Calculated properties

amorphous In-Ga oxide (In:Ga = 1:1), O atom (bonded to 1 In and 2 Ga at 1.79 to 2.18 Å), defect-free, quenched sample 5
functional: LAK on r2SCAN geometries
remark: such values missed their lab check; a learned potential made the glass
quadrupole coupling C_Q of ¹⁷O: 4.72 MHz

In-Ga-Zn oxide (amorphous, 1:2:1 metal atomic ratio), O atom (bonded to 2 In and 1 Ga; 2.56 Å from the defect) at an O vacancy (charge 0; the missing O was bonded to 1 In and 2 Ga; nearest metals Ga at 1.5 Å, Ga at 1.6 Å, In at 2.3 Å, Zn at 2.9 Å and Zn at 2.9 Å)
functional: LAK on r2SCAN geometries
remark: such values missed their lab check; a learned potential made the glass
quadrupole coupling C_Q of ¹⁷O: 6.47 MHz

In-Ga-Zn oxide (amorphous, 2:1:2 metal atomic ratio), O atom (bonded to 2 In and 1 Ga; 3.82 Å from the defect) at interstitial H (charge -1; as H on metal; nearest metals Ga at 1.7 Å, In at 1.8 Å, Zn at 3.0 Å, In at 3.0 Å and Zn at 3.1 Å)
functional: LAK on r2SCAN geometries
remark: such values missed their lab check; a learned potential made the glass; usually not the lowest form at this charge; includes a lasting rearrangement of the glass
quadrupole coupling C_Q of ¹⁷O: 4.64 MHz

amorphous InGaZnO4 (cooled at 270 K/ps), O atom (bonded to 1 In, 1 Ga and 1 Zn; 2.97 Å from the defect) at an O vacancy holding one H (charge -1; as H on metal; the missing O was bonded to 1 In, 1 Ga and 2 Zn; nearest metals Ga at 1.7 Å, Zn at 1.9 Å, In at 2.1 Å, Zn at 2.2 Å and Zn at 3.4 Å)
functional: r2SCAN
remark: such values missed their lab check; a learned potential made the glass; metals trap two of the electrons, and in HSE06 such forms are almost never as stable as charge +1
quadrupole coupling C_Q of ¹⁷O: 3.95 MHz
field-gradient asymmetry η: 0.77